Calculated properties

La₂SnBi₆ [C2/m, No. 12] by r²SCAN+rVV10 → bulk modulus K 41 GPa
La₃Al₅S₁₂ [Ia-3d, No. 230] by r2SCAN → bulk modulus K 80 GPa
Ho2Pd2In [P4/mbm] by r2SCAN → bulk modulus K 96 GPa
BaSn₂S₄ [Pnma, No. 62] by r²SCAN+rVV10 → bulk modulus K 33 GPa
CuPt-ordered In₂AsP by r²SCAN+rVV10 → bulk modulus K 65 GPa
MgCd₄Se₅ [R3m, No. 160] by r²SCAN+rVV10 → bulk modulus K 53 GPa
Ti5PdPt4 [P4/mmm] by r2SCAN → bulk modulus K 200 GPa
LuAg2 [I4/mmm] by r2SCAN → bulk modulus K 92 GPa
Sr₃GeO₅ [P-43m, No. 215] by r2SCAN → bulk modulus K 90 GPa
Ca2HgO2Cl2 [C2/m] by r2SCAN → bulk modulus K 49 GPa
La₂InSi₂ [Pbam, No. 55] by r2SCAN → bulk modulus K 64 GPa
Ba₃Ta₂O₈ [R-3m, No. 166] by r2SCAN → bulk modulus K 75 GPa
CoRu₄Al₅ [P4/mmm, No. 123] by r2SCAN → bulk modulus K 207 GPa
MnFe2Ir [P4/mmm] by r2SCAN → bulk modulus K 183 GPa
Sr₂Cu₅Zn₅ [Pmmm, No. 47] by r2SCAN → bulk modulus K 78 GPa
Sr3Pd7Ga2 [R-3m] by r2SCAN → bulk modulus K 92 GPa
Mg4Ni7Ge6 [Im-3m] by r2SCAN → bulk modulus K 121 GPa
MgZn2-type Na₂Ba by r2SCAN → bulk modulus K 8 GPa
Ti₆FeIr [I4/mmm, No. 139] by r2SCAN → bulk modulus K 131 GPa
AgCuGa₂Se₄ [I-4, No. 82] by r2SCAN → bulk modulus K 64 GPa
MnIr₃ [I4/mmm, No. 139] by r2SCAN → bulk modulus K 286 GPa
CsNaH₂ [P4/nmm, No. 129] by r2SCAN → bulk modulus K 14 GPa
Y₃Ni₇Cu₂ [R-3m, No. 166] by r2SCAN → bulk modulus K 139 GPa
PbGeS₃ [P2₁/c, No. 14] by r²SCAN+rVV10 → bulk modulus K 27 GPa
MnRuIr2 [P4/mmm] by r2SCAN → bulk modulus K 264 GPa
Sc₃Ni₄B₄C₃ [I4/mmm, No. 139] by r2SCAN → bulk modulus K 197 GPa
CuPtF₆ [P-1, No. 2] by r2SCAN → bulk modulus K 46 GPa
AlSiTe3 [P-31m] by r²SCAN+rVV10 → bulk modulus K 30 GPa
TiRuGe [P-62m, No. 189] by r2SCAN → bulk modulus K 201 GPa
Cu₃AsS₄ [Pmn2₁, No. 31] by r2SCAN → bulk modulus K 82 GPa
Dy2Mo3Si4 [P21/c] by r2SCAN → bulk modulus K 166 GPa
Zr4InC2Te [P-6m2] by r2SCAN → bulk modulus K 131 GPa